When the Lu_{Hf}-W_{Hf} associate in monoclinic hafnia (charge -1, spin 1, about C1 symmetry, nucleus: Hf with 7 O at 2.05 to 2.25 Å, 3.41 Å from the atom with the most spin) is calculated with DD-PBE0 on HSE06 geometries, the net spin on the atom (in its Voronoi cell) is 0.004 electrons. When the Hf_{Al}-O_{N} associate in wurtzite aluminum nitride [P6₃mc, #186] (charge -1, spin 1/2, about Cs symmetry, nucleus: Al with 4 N at 1.86 to 1.90 Å, 3.32 Å from the atom with the most spin, mean of 2 alike) is calculated with HSE06, the net spin on the atom (in its Voronoi cell) is 0.007 electrons, the net s spin on the atom (in its PAW sphere) is 0.003 electrons, the net p spin on the atom (in its PAW sphere) is 0.003 electrons and the net d spin on the atom (in its PAW sphere) is 0.001 electrons. When a Cl atom (bonded to Si; one of 2 alike) of intact adsorbed SiCl2 on (OH + H)/Si(100)-(2×1) (one pair per dimer, all OH on one side of the row) (θ = 0.85 nm⁻²) is calculated with HSE06 ΔSCF on r²SCAN+rVV10 geometries (remark: its lab check passed, but had no case like this; the surface is metastable, as it has a lower form; at best metastable, as a reacted form is lower), the core-level Cl 2p3/2 binding energy (from the vacuum level of the adsorbate-free surface, calibrated to one measured line) is 203.23 eV. We ran r²SCAN + transition-state theory with r²SCAN vibrations on interstitial Mo in MoSi2 [I4/mmm] (remark: this method missed its lab check on diffusion in compounds; its lowest form is Mo on Si's site plus Si interstitial; a lower path may exist) and found that its log10 of the defect's own diffusion coefficient in cm²/s at 300 °C (along c) is -24.1. We ran HSE06 on the Nb_{Zr}-Va_{O} associate in monoclinic zirconium dioxide (charge +2, spin 1/2, on the O site with 3 Zr at a mean 2.09 Å, about C1 symmetry, nucleus: Zr with 6 O at 2.04 to 2.24 Å, 3.57 Å from the atom with the most spin) (remark: hardly checked against measurements for such a metal; the isotropic part is numerically unsure by about 3 MHz; the isotropic part lacks core polarization) and found that its principal ⁹¹Zr hyperfine value (smallest in size) is 2.58 MHz, its principal ⁹¹Zr hyperfine value (middle in size) is 8.37 MHz and its principal ⁹¹Zr hyperfine value (largest in size) is 10.4 MHz. When the Re_{Mo}-Se_{S} associate in 2H-molybdenum disulphide [P6₃/mmc, #194] (2H polytype, at the measured lattice, charge +1, atom: Mo with 5 S at 2.40 Å and 1 Se at 2.52 Å, 2.5 Å from the defect) is calculated with PBEsol ΔSCF on r²SCAN geometries (remark: such values missed their lab check, which had only other elements), the core-level Mo 3d binding-energy shift (relative to the perfect crystal) is 0.38 eV. We ran HSE06 on sulfur interstitial migration in zincite (zinc oxide) (path: the lowest for long-range travel within one plane, charge +2) (remark: not checked against measurements) and found that its migration barrier is 1.34 eV. When the Be_{Ga}-Va_{O} associate in monoclinic gallium(III) oxide (CN(Ga site) = 6 O at 2.00 Å on average, CN(O site) = 3 Ga at 1.87 Å on average, total moment 1 μ_B in the 0 charge state and 0 μ_B in the -1 charge state, using the metastable structure of the 0 charge state) is calculated with HSE06 (remark: one charge is never the lowest (negative U); such energies were too low in their lab check), the vertical emission energy if radiative (electron capture at charge 0) is 0.44 eV and the vertical photoionization energy (electron release from charge -1) is 3.10 eV. When Ta_{Ga} in zincblende gallium arsenide [F4̄3m, #216] (charge +1, spin 1/2, about D2d symmetry, nucleus: As with 4 Ga at 2.45 to 2.46 Å, 4.7 Å from the atom with the most spin, mean of 8 alike) is calculated with PBEsol on HSE06 geometries, the quadrupole coupling eQVzz/h of ⁷⁵As is 5.87 MHz and the net spin on the atom (in its Voronoi cell) is 0.002 electrons. When the gas-phase reaction IrO2 → Ir + O2 is calculated with transition-state theory on CCSD(T)//PBE0-D3(BJ) with Lindemann falloff (remark: the same calculation in ωB97M-V missed its lab check on main-group rates; the saddle lies below the separated products; a large T1 diagnostic; the program warned about an electronic state; spin-orbit coupling is treated only roughly), the log10 of the rate constant in s⁻¹ (300 °C, in 100 Pa of N2) is -34.0. When a shorted thin-film capacitor of wurtzite-structured AlN(0001) with Ti-terminated TiN(111) as top and bottom electrodes (8 cation planes thick, rock-salt TiN strained to fit the film, abrupt single-domain model, with 2/3 N added for each outermost cation at its top interface, polarized toward the top interface) is calculated with PBEsol on r²SCAN+rVV10 geometries (remark: not checked against measurements; sensitive to spin in the reference capacitor), the shift of the top interface's electron barrier from the stoichiometric interface's is 0.48 eV. When AlH(CH₃)Cl* dissociating to Al(CH₃)Cl* + H* on Al/Cu-terminated θ-CuAl₂(101) is calculated with RPBE//rev-vdW-DF2, the activation barrier from the adsorbed reactant is 0.15 eV and the energy of the transition state relative to the gas-phase reactant is -0.63 eV. We ran r²SCAN-D4/SMD//B3LYP-D4 with no outer waters on the aqueous conversion of [Ce(C2O4)(OH)(H2O)5]⁺ (square antiprismatic, singlet, ligand bound by 2 carboxyl O) to [CeO(C2HO4)(H2O)4]⁺ (pentagonal bipyramidal, singlet, ligand bound by 2 carboxyl O, protonated at carboxyl O) (balanced by liquid water; ligand, in any protonation state: oxalate) (remark: not checked against measurements) and found that its standard Gibbs energy change at 25 °C is 32.9 kJ/mol. We ran PBEsol on HSE06 geometries on Re on Ga's site in InGaZnO4 [P2/m] (Ga and Zn ordered in rows, charge +1, spin 3/2, about C1 symmetry, nucleus: In with 6 O at 2.14 to 2.24 Å, 3.64 Å from the atom with the most spin) (remark: the isotropic part lacks core polarization) and found that its isotropic ¹¹⁵In hyperfine coupling a is 53.5 MHz and its axial ¹¹⁵In hyperfine coupling b (A∥ = a + 2b) is 1.70 MHz. When the reaction B-O + HCl → B-Cl + H-O of one molecule with one B-O bond in BSG (Si₃₀B₈O₇₂, B:Si = 4:15) (at a representative 1.36 Å B–O bond, attacked B coordinated by 3 O, leaving O by 1 B and 1 Si, B–O–Si angle 143°) is calculated with r²SCAN+rVV10 (remark: not checked against measurements; the glass is a bond-switching model), the energy of the molecule beside the bond before it reacts (relative to the free gas and the empty glass) is -0.13 eV. When the reaction Al(Me-amd)I2* → AlI2* + Me-amd* on Al-terminated Ni2Al3(10-11) (Me-amd: N,N'-dimethylacetamidinate) is calculated with r²SCAN+rVV10//rev-vdW-DF2 (remark: the same calculation in rev-vdW-DF2 missed its lab check; an adsorbate has partly split; only an estimate, as no saddle converged), the activation barrier from the adsorbed reactant is 1.53 eV. We ran LAK on r²SCAN geometries on a Ga atom (bonded to 4 O; to 5 O without the defect; 2.49 Å from the defect) at an O vacancy holding two H (charge +2; as one H on metal and a hydroxyl; the missing O was bonded to 3 Ga; nearest metals Ga at 1.8 Å, Ga at 2.1 Å, Ga at 2.1 Å, Ga at 3.1 Å and Ga at 3.6 Å) in amorphous indium gallium oxide with an atomic In:Ga ratio of 1:5 (remark: such values missed their lab check; a learned potential made the glass) and found that its quadrupole coupling C_Q of ⁷¹Ga is 23.0 MHz. We ran HSE06 + one-dimensional multiphonon theory on vanadium (V, which isn't a vacancy) on Si's site next to a vacancy of Si in 4H-SiC [P63mc] (on the hexagonal site of Si and the quasi-cubic site of Si, net spin 1 μB at charge -2 and 0 μB at charge -3) (remark: the spin is unsure; may be a broken-symmetry spin state; such values missed their lab check badly, and real capture can be far faster) and found that its direct multiphonon capture cross-section at 300 K (electron capture at charge -2) is 3.9e-20 cm², its direct multiphonon capture cross-section at 150 K (electron capture at charge -2) is 3.4e-21 cm², its direct multiphonon capture cross-section at 450 K (electron capture at charge -2) is 1.1e-19 cm², its direct multiphonon capture coefficient at 300 K (electron capture at charge -2) is 7.6e-13 cm³/s and its activation energy of the capture cross-section near 300 K (electron capture at charge -2) is 0.08 eV. When an O atom (bonded to 2 Ga and 1 Zn; 2.54 Å from the defect) at an O vacancy holding one H (charge -1; as H on metal; the missing O was bonded to 1 Ga and 3 Zn; nearest metals Ga at 1.6 Å, Zn at 1.8 Å, Zn at 2.1 Å, Zn at 2.7 Å and Ga at 3.2 Å) in amorphous gallium zinc oxide with an atomic Ga:Zn ratio of 1:5 is calculated with r2SCAN (remark: not checked against measurements; a learned potential made the glass; metals trap two of the electrons, and in HSE06 such forms are almost never as stable as charge +1; without the cell's charged background, about 0.2 eV higher per unit of positive charge; with the core hole its sign may differ), the initial-state O 1s binding-energy shift (relative to its element's mean in the defect-free film) is -0.19 eV and the initial-state O 1s binding-energy shift (relative to the same atom without the defect) is -0.07 eV. When the TiI₄···CH₃C(O)OH reactant complex on the gas-phase protonolysis pathway to Ti(CH₃C(O)O)I3 + HI (multiplicity = 1) is calculated with ωB97X-D3(BJ), the Ti-I distance (bond that the reaction breaks) is 2.60 Å, the Ti-I Mayer bond order (bond that the reaction breaks) is 1.04, the H-O distance (bond that the reaction breaks) is 0.99 Å, the H-O Mayer bond order (bond that the reaction breaks) is 0.87, the Ti-O distance (bond that the reaction forms) is 2.10 Å and the Ti-O Mayer bond order (bond that the reaction forms) is 0.32. When Au_{Al} in sapphire (aluminum oxide) (charge +1, spin 1/2, about C1 symmetry, nucleus: O with 3 Al at 1.84 to 2.00 Å and 1 Au at 2.16 Å, 2.16 Å from the atom with the most spin) is calculated with r²SCAN on HSE06 geometries (remark: in a test radical the isotropic part was over 25% off the all-electron value), the isotropic ¹⁷O hyperfine coupling a is -83.4 MHz and the axial ¹⁷O hyperfine coupling b (A∥ = a + 2b) is -39.0 MHz. We ran r2SCAN on a Ga atom (bonded to 4 O; to 5 O without the defect; 3.90 Å from the defect) at interstitial H (charge -1; as a hydroxyl; nearest metals Ga at 2.4 Å, Ga at 2.4 Å, Ga at 2.7 Å, Zn at 2.8 Å and Ga at 3.1 Å) in amorphous gallium zinc oxide with an atomic Ga:Zn ratio of 2:1 (remark: not checked against measurements; a learned potential made the glass; metals trap two of the electrons; includes a lasting rearrangement of the glass; without the cell's charged background, about 0.2 eV higher per unit of positive charge; with the core hole its sign may differ) and found that its initial-state Ga 1s binding-energy shift (relative to its element's mean in the defect-free film) is -0.05 eV and its initial-state Ga 1s binding-energy shift (relative to the same atom without the defect) is -0.10 eV. We ran HSE06 on Ti on Hf's site next to interstitial H in HfZrO4 [Pc] (polar orthorhombic phase, Hf and Zr in alternate (001) planes, charge -3, spin 1, about C1 symmetry, nucleus: H with 1 Hf at 1.97 Å, 1 Zr at 1.97 Å and 2 O at 2.15 to 2.17 Å, part of the defect, 2.64 Å from the atom with the most spin) and found that its principal ¹H hyperfine value (smallest in size) is -5.23 MHz, its principal ¹H hyperfine value (middle in size) is -5.47 MHz and its principal ¹H hyperfine value (largest in size) is 7.07 MHz. We ran r²SCAN+rVV10 on r²SCAN geometries on Rh interstitial in a-Zr₂Al₂O₇ (net charge +2, Fermi energy at midgap, cell average over ground-state sites) (remark: not checked against measurements; a learned potential made the glass) and found that its solution energy (against bulk Rh) is 2.33 eV and its solution energy (against a free Rh atom) is -3.46 eV.